Calculated properties

| Formula | Space group | System | Method | Result | measured |
|---|---|---|---|---|---|
| PtNbSi₂ | Pmmm | - | SCAN | D(E) averaged from about 0.2 eV below to about 0.2 eV above E_F 0.562 states/eV per atom; mean Fermi speed 5.039 10⁵ m/s | - |
| FeNi | R3̄m | - | WC | D(E) averaged from about 0.2 eV below to about 0.2 eV above E_F 1.065 states/eV per atom; spin polarization around the Fermi energy -64.41 %; largest on-site spin moment 2.637 μB | Fe0.5Ni0.5 (alloy, Fm-3m): ordered moment = 2.54 μB (single crystal, for Fe, 300 K, disordered, neutron scattering) |
| Pd | Fm-3m | - | PBEsol | D(E) averaged from about 0.2 eV below to about 0.2 eV above E_F 2.136 states/eV per atom; mean Fermi speed 2.955 10⁵ m/s; Voigt–Reuss–Hill shear modulus 54.68 GPa; Young's modulus E in the Hill approximation 150.8 GPa; C11 250.2 GPa; C12 186.8 GPa | shear modulus = 44 GPa (fcc), Young's modulus = 123 GPa (polycrystal, 293 K), C11 = 227.1 GPa (single crystal, 300 K), C12 = 176 GPa (fcc, 298 K) |
| TaWMo3As5 | P3m1 | on the lattice of TaWMo3P5 | LDA | D(E) averaged from about 0.2 eV below to about 0.2 eV above E_F 0.390 states/eV per atom | - |
| L12 ScPt3 | Pm-3m | - | PBE | D(E) averaged from about 0.2 eV below to about 0.2 eV above E_F 0.710 states/eV per atom; mean Fermi speed 3.816 10⁵ m/s; Voigt–Reuss–Hill shear modulus 94.15 GPa; Young's modulus E in the Hill approximation 244.2 GPa; C11 292.7 GPa; C12 154.2 GPa | - |
| TaFeSe₄ | - | 2D sheet | vdW-DF | D(E) averaged from about 0.2 eV below to about 0.2 eV above E_F 0.284 states/eV per atom | - |
| Ni₂YbSiGe | I4mm | +2.25% shear, axes [100] and [001] | r2SCAN | D(E) averaged from about 0.2 eV below to about 0.2 eV above E_F 0.585 states/eV per atom | - |
| AuPdTi₂ | Pmm2 | - | PBE | D(E) averaged from about 0.2 eV below to about 0.2 eV above E_F 1.124 states/eV per atom; mean Fermi speed 2.665 10⁵ m/s | - |
| TaRu3N4 | P-3m1 | - | PBE | D(E) averaged from about 0.2 eV below to about 0.2 eV above E_F 0.784 states/eV per atom; spin polarization around the Fermi energy -11.93 % | - |
| WSb | P6₃/mmc | lattice parameters set to CrSb values | LDA | D(E) averaged from about 0.2 eV below to about 0.2 eV above E_F 1.051 states/eV per atom | - |
| TiPbCSe | P3m1 | - | r2SCAN+rVV10 | D(E) averaged from about 0.2 eV below to about 0.2 eV above E_F 0.413 states/eV per atom; mean Fermi speed 6.216 10⁵ m/s | - |
| Al₅CuNiPt₂ | P3m1 | pressurized to 4.5 GPa | MS2 | D(E) averaged from about 0.2 eV below to about 0.2 eV above E_F 0.476 states/eV per atom | - |